1. HfWRuC (space group P-6m2, No. 187): r2SCAN formation energy from the elements -0.31 eV per atom
2. CaB2SiO6 (space group R-3, No. 148): PBEsol formation energy from the elements -2.77 eV per atom
3. LaYSe3 (space group Pnma): mBEEF formation energy from the elements -2.17 eV per atom
4. Ga2Al3P3As2 (space group R3m, No. 160): r2SCAN formation energy from the elements -0.61 eV per atom
5. Sn2BiSbS5 (space group R3m, No. 160): vdW-DF-cx (remark: doubtful: it includes the strain energy of another functional's geometry) formation energy from the elements -0.43 eV per atom
6. CdSnAsSb (space group I212121, No. 24): LDA formation energy from the elements -0.02 eV per atom
7. Zr2InAl (space group I-4m2, No. 119): HSE06 (remark: doubtful: it includes the strain energy of another functional's geometry) formation energy from the elements -0.41 eV per atom
8. Pd2AuSn (space group Fm-3m): PBEsol formation energy from the elements -0.41 eV per atom
9. Pb4SnTe5 (space group Immm, No. 71): LDA (remark: doubtful: it includes the strain energy of another functional's geometry) formation energy from the elements -0.37 eV per atom
10. orthorhombic Ti3Sn: LDA (remark: doubtful: it includes the strain energy of another functional's geometry) formation energy from the elements -0.35 eV per atom
11. Ta2Mo2CN3 (space group Pmm2, No. 25): HSE06 (remark: doubtful: it includes the strain energy of another functional's geometry) formation energy from the elements -0.60 eV per atom
12. Ni2Ir (space group P-6m2): r2SCAN (remark: doubtful) formation energy from the elements 0.09 eV per atom
13. NbTaAl6 (space group P4/mmm, No. 123): vdW-DF-cx (remark: doubtful: it includes the strain energy of another functional's geometry) formation energy from the elements -0.37 eV per atom
14. Ti5WGa2 (space group I4/mmm, No. 139): HSE06 formation energy from the elements -0.29 eV per atom
15. SrZn2GaGe (space group I4mm, No. 107): r2SCAN formation energy from the elements -0.45 eV per atom
16. Ba3SiO5 (space group P-43m, No. 215): r2SCAN formation energy from the elements -3.11 eV per atom